Simulation summary

With BEEF-vdW, we obtain for the (10-10) surface of Ni3Mo (space group P63/mmc, no. 194) (d_slab = 13.0 Å) a work function of 4.78 eV. With LDA, we obtain for NbPtCu (space group P-6m2) a density of states within about 0.2 eV of the Fermi level of 0.682 states/eV per atom and a mean Fermi velocity of 4.970 10⁵ m/s.